Simulation summary

Crystal	Symmetry	Method	Result
Pt9ZnGa2	P4/mmm	r2SCAN meta-GGA	resistivity times mean free path along worst axis 11.5 ×10⁻¹⁶ Ω m²
Sr3Zn4Si4	Immm	r2SCAN meta-GGA	resistivity times mean free path along worst axis 150 ×10⁻¹⁶ Ω m²
MnWSc	Imma	r2SCAN meta-GGA	resistivity times mean free path along worst axis 27.3 ×10⁻¹⁶ Ω m²
Sr2MnRhO6	I4/m	r2SCAN+U	resistivity times mean free path along worst axis 26.9 ×10⁻¹⁶ Ω m²; spin polarisation of current -31 %
AlSr5	C2/m	r2SCAN meta-GGA	resistivity times mean free path along worst axis 91.7 ×10⁻¹⁶ Ω m²
BiSc4PTe2	P2/m	r2SCAN meta-GGA	resistivity times mean free path along worst axis 34.4 ×10⁻¹⁶ Ω m²
Cu3BaGe2	C2/m	r2SCAN meta-GGA	resistivity times mean free path along worst axis 46.9 ×10⁻¹⁶ Ω m²
TaV4Fe5	P4/mmm	r2SCAN meta-GGA	resistivity times mean free path along worst axis 14.7 ×10⁻¹⁶ Ω m²; spin polarisation of current 53 %
Rh2RuCoLa8	P2/m	r2SCAN meta-GGA	resistivity times mean free path along worst axis 34.5 ×10⁻¹⁶ Ω m²
HfZrAu6	Pmm2	r2SCAN meta-GGA	resistivity times mean free path along worst axis 20.8 ×10⁻¹⁶ Ω m²
Ca4PdN	C2/c	r2SCAN meta-GGA	resistivity times mean free path along worst axis 66.0 ×10⁻¹⁶ Ω m²
Sc8As3PSe3	R-3m	r2SCAN meta-GGA	resistivity times mean free path along worst axis 25.8 ×10⁻¹⁶ Ω m²
Al3ZnZr2	R-3m	r2SCAN meta-GGA	resistivity times mean free path along worst axis 26.7 ×10⁻¹⁶ Ω m²
RhNi2Sr	R3m	r2SCAN meta-GGA	resistivity times mean free path along worst axis 83.7 ×10⁻¹⁶ Ω m²; spin polarisation of current 72 %
CuPt4Pd7	P-3m1	r2SCAN meta-GGA	resistivity times mean free path along worst axis 11.5 ×10⁻¹⁶ Ω m²; spin polarisation of current 6 %
Al3Zr2Mg	R-3m	r2SCAN meta-GGA	resistivity times mean free path along worst axis 27.0 ×10⁻¹⁶ Ω m²
SrPtSn	P-62m	r2SCAN meta-GGA	resistivity times mean free path along worst axis 25.5 ×10⁻¹⁶ Ω m²
Al7Mg12Ca2	P-3	r2SCAN meta-GGA	resistivity times mean free path along worst axis 20.4 ×10⁻¹⁶ Ω m²
Mg2Ba3	P-3m1	r2SCAN meta-GGA	resistivity times mean free path along worst axis 29.5 ×10⁻¹⁶ Ω m²; spin polarisation of current 19 %
Sn4AlMg5	P4/mmm	r2SCAN meta-GGA	resistivity times mean free path along worst axis 15.3 ×10⁻¹⁶ Ω m²
Al6GaAg12	R-3	r2SCAN meta-GGA	resistivity times mean free path along worst axis 15.9 ×10⁻¹⁶ Ω m²
Zr4InC2S	P-6m2	r2SCAN meta-GGA	resistivity times mean free path along worst axis 72.0 ×10⁻¹⁶ Ω m²
HfRu6Ga5	Cmmm	r2SCAN meta-GGA	resistivity times mean free path along worst axis 12.7 ×10⁻¹⁶ Ω m²
RhRu6Ta5	Immm	r2SCAN meta-GGA	resistivity times mean free path along worst axis 28.6 ×10⁻¹⁶ Ω m²